3C-silicon carbide in F-43m, No. 216, Cd incorporated on the C sublattice (Cd_C), 1E20 defects/cc, defect charge +4, free-carrier scattering off
functional: PBEsol (partly with r2SCAN force constants) + T-matrix and Boltzmann transport
remark: the same calculation in r2SCAN missed its lab check on dopants that give free carriers; the defect's scattering is probably a little low; from a small supercell, whose images affect the defect strongly
κ_lat(200 K): 183 W/(m·K)
κ_lat(400 K): 126 W/(m·K)
κ_lat(600 K): 95.4 W/(m·K)

C in Fd-3m, N on C's site, charge +1, no free-carrier scattering, 1e20 defects/cm³
functional: HSE06 (partly with r2SCAN force constants) + T-matrix and Boltzmann transport
remark: the same calculation in r2SCAN missed its lab check on dopants that give free carriers
κ_lat(200 K): 4870 W/(m·K)
κ_lat(400 K): 1450 W/(m·K)
κ_lat(600 K): 938 W/(m·K)

silicon (Si), substitutional Ta (Ta_Si), neutral charge state, 1 unpaired electron, defect concentration 1 × 10²⁰ cm⁻³
functional: HSE06 (partly with r2SCAN force constants) + T-matrix and Boltzmann transport
remark: the same calculation in r2SCAN missed its lab check; leaves out scattering by the defect's spin or reorientation; rough, as its electronic state depends on the k-points
κ_lat(200 K): 68.3 W/(m·K)
κ_lat(400 K): 43.9 W/(m·K)
κ_lat(600 K): 33.2 W/(m·K)

wurtzite GaN in P63mc, Y on Ga's site, neutral, 1e20 defects/cm³, averaged over directions
functional: HSE06 (partly with r2SCAN force constants) + T-matrix and Boltzmann transport
remark: the same calculation in r2SCAN missed its lab check; from a small supercell, whose images affect the defect strongly
κ_lat(200 K): 177 W/(m·K)
κ_lat(400 K): 99.4 W/(m·K)
κ_lat(600 K): 70.8 W/(m·K)

aluminum nitride (AlN), Hf incorporated on the Al sublattice (Hf_Al), q = +1, defect density 1×10²⁰ cm⁻³, without phonon-carrier scattering, orientational average
functional: PBEsol (partly with r2SCAN force constants) + T-matrix and Boltzmann transport
remark: the same calculation in r2SCAN missed its lab check on dopants that give free carriers; the defect's scattering is probably a little low
κ_lat(200 K): 131 W/(m·K)
κ_lat(400 K): 86.7 W/(m·K)
κ_lat(600 K): 64.2 W/(m·K)

zinc-blende GeSi, Nb incorporated on the Ge sublattice (Nb_Ge), ordered structure, charge state +1, off-center Nb, free-carrier scattering neglected, defect concentration 1 × 10²⁰ cm⁻³
functional: r2SCAN + T-matrix and Boltzmann transport
remark: this method missed its lab check on dopants that give free carriers; the real, disordered material conducts heat much less well
κ_lat(200 K): 61.4 W/(m·K)
κ_lat(400 K): 36.8 W/(m·K)
κ_lat(600 K): 28.1 W/(m·K)

corundum-type gallium(III) oxide, Ti incorporated on the Ga sublattice (Ti_Ga), q = +1, defect density 1×10²⁰ cm⁻³, without phonon-carrier scattering, orientational average
functional: HSE06 (partly with r2SCAN force constants) + T-matrix and Boltzmann transport
remark: the same calculation in r2SCAN missed its lab check on dopants that give free carriers; the defect's scattering is probably a little low
κ_lat(200 K): 23.7 W/(m·K)
κ_lat(400 K): 10.3 W/(m·K)
κ_lat(600 K): 6.80 W/(m·K)

beta-silicon nitride, P incorporated on the N sublattice (P_N), neutral phosphorus relaxed away from the 6h nitrogen position, 1×10²⁰ defects per cm³, mean over crystal directions
functional: HSE06 (partly with r2SCAN force constants) + T-matrix and Boltzmann transport
remark: the same calculation in r2SCAN missed its lab check; may not be converged in the phonon mesh; this method makes the pure crystal's conductivity far too high
κ_lat(200 K): 153 W/(m·K)
κ_lat(400 K): 79.9 W/(m·K)
κ_lat(600 K): 55.6 W/(m·K)

indium gallium zinc oxide (ZnInGaO4) in R3m, No. 160, Hf incorporated on the Zn sublattice (Hf_Zn), ordered cell, q = +2, no phonon-electron scattering, n_def = 1e20 cm⁻³, isotropic average
functional: HSE06 (partly with r2SCAN force constants) + T-matrix and Boltzmann transport
remark: the same calculation in r2SCAN missed its lab check on dopants that give free carriers; the defect's scattering is probably a little low; the real, disordered material conducts heat much less well
κ_lat(200 K): 31.3 W/(m·K)
κ_lat(400 K): 14.7 W/(m·K)
κ_lat(600 K): 9.72 W/(m·K)

magnesium oxide (MgO), Bi incorporated on the Mg sublattice (Bi_Mg), 1E20 defects/cc, defect charge +1, free-carrier scattering off
functional: PBEsol (partly with r2SCAN force constants) + T-matrix and Boltzmann transport
remark: the same calculation in r2SCAN missed its lab check on dopants that give free carriers; the defect's scattering is probably a little low
κ_lat(200 K): 42.4 W/(m·K)
κ_lat(400 K): 26.3 W/(m·K)
κ_lat(600 K): 18.3 W/(m·K)

gallium arsenide (GaAs), Mo at an interstitial site (Mo_i), uncharged defects, concentration 1×10^20 cm^-3
functional: HSE06 (partly with r2SCAN force constants) + T-matrix and Boltzmann transport
remark: the same calculation in r2SCAN missed its lab check; from a small supercell, whose images affect the defect strongly
κ_lat(200 K): 32.3 W/(m·K)
κ_lat(400 K): 19.0 W/(m·K)
κ_lat(600 K): 13.6 W/(m·K)

α-aluminum oxide in R-3c, No. 167, Na incorporated on the Al sublattice (Na_Al), q = -2, defect density 1×10²⁰ cm⁻³, without phonon-carrier scattering, orientational average
functional: PBEsol (partly with r2SCAN force constants) + T-matrix and Boltzmann transport
remark: the same calculation in r2SCAN missed its lab check on dopants that give free carriers; the defect's scattering is probably a little low
κ_lat(200 K): 55.4 W/(m·K)
κ_lat(400 K): 22.5 W/(m·K)
κ_lat(600 K): 14.8 W/(m·K)

c-boron nitride, As at an interstitial site (As_i), 1E20 defects/cc, defect charge -1, free-carrier scattering off
functional: PBEsol (partly with r2SCAN force constants) + T-matrix and Boltzmann transport
remark: the same calculation in r2SCAN missed its lab check on dopants that give free carriers; the defect's scattering is probably a little low; from a small supercell, whose images affect the defect strongly
κ_lat(200 K): 400 W/(m·K)
κ_lat(400 K): 223 W/(m·K)
κ_lat(600 K): 195 W/(m·K)